## hexagonal Hf2Co3Al in P63/mmc, #194
r2SCAN results
worst-axis resistivity scaling figure of merit ρ0 × λ: 19.3 ×10⁻¹⁶ Ω m²

## monoclinic Pd5Ge in C2/m, #12
r2SCAN results
worst-axis resistivity scaling figure of merit ρ0 × λ: 17.4 ×10⁻¹⁶ Ω m²

## monoclinic ScAu2Zn2 in P21/m, #11
r2SCAN results
worst-axis resistivity scaling figure of merit ρ0 × λ: 28.7 ×10⁻¹⁶ Ω m²

## tetragonal SrMgAu2Si in I-4m2, #119
r2SCAN results
worst-axis resistivity scaling figure of merit ρ0 × λ: 20.0 ×10⁻¹⁶ Ω m²

## ErPt2Si in Pnma
r2SCAN results
worst-axis resistivity scaling figure of merit ρ0 × λ: 37.5 ×10⁻¹⁶ Ω m²

## monoclinic Y2Zr4Al3N3 in C2/c, #15
r2SCAN results
worst-axis resistivity scaling figure of merit ρ0 × λ: 49.5 ×10⁻¹⁶ Ω m²

## tetragonal Ti4Nb4Ir in I4/mmm, #139
r2SCAN results
worst-axis resistivity scaling figure of merit ρ0 × λ: 15.8 ×10⁻¹⁶ Ω m²

## Pt2AgIn in Cmmm
r2SCAN results
worst-axis resistivity scaling figure of merit ρ0 × λ: 18.8 ×10⁻¹⁶ Ω m²

## orthorhombic Sn3SbAs4 in Cmmm, #65
r2SCAN results
worst-axis resistivity scaling figure of merit ρ0 × λ: 10.5 ×10⁻¹⁶ Ω m²

## orthorhombic Zr4In in Imma, #74
r2SCAN results
worst-axis resistivity scaling figure of merit ρ0 × λ: 29.3 ×10⁻¹⁶ Ω m²

## monoclinic Ba4Sr3Ca in C2/m, #12
r2SCAN results
worst-axis resistivity scaling figure of merit ρ0 × λ: 379 ×10⁻¹⁶ Ω m²

## YNiGaGe2 in Cmmm
r2SCAN results
worst-axis resistivity scaling figure of merit ρ0 × λ: 34.1 ×10⁻¹⁶ Ω m²

## orthorhombic La3Cu2Ge3 in Cmcm, #63
r2SCAN results
worst-axis resistivity scaling figure of merit ρ0 × λ: 48.1 ×10⁻¹⁶ Ω m²

## hexagonal Y2Ni3Ga6 in P-62m, #189
r2SCAN results
worst-axis resistivity scaling figure of merit ρ0 × λ: 25.8 ×10⁻¹⁶ Ω m²

## MnPt2Zn2 in Cmmm
r2SCAN results
worst-axis resistivity scaling figure of merit ρ0 × λ: 37.5 ×10⁻¹⁶ Ω m²

## monoclinic Y6SnSi2Te3 in C2/m, #12
r2SCAN+rVV10 results
worst-axis resistivity scaling figure of merit ρ0 × λ: 91.7 ×10⁻¹⁶ Ω m²